Calculated properties

We ran GGA-PBE on ordered CoGe₀.₅Si₀.₅ in P2₁ and found that its unit cell dimension a is 4.528 Å, its lattice parameter b is 4.531 Å, its cell length c is 4.544 Å, its mass per unit volume is 7.787 g cm⁻³, its mean NN distance is 2.340 Å and its conventional-cell β is 90.63 deg. When W₃S₅Se in Cm is calculated with GFN1-xTB (tight binding), the average volume per atom is 17.2 Å3/atom. We ran PW91 on CsCl-type NbRu and found that its electronic density of states near the Fermi level (within about 0.2 eV) is 1.504 states/eV per atom and its average Fermi velocity is 3.254 10⁵ m/s. When TaMnB₂ in Amm2 (biaxial ε_∥ = -0.75%, (010) plane) is calculated with GGA-PBEsol, the longest center-to-vertex distance in the B coordination polyhedron is 1.785 Å and the strain perpendicular to the (010) plane is 0.562 %.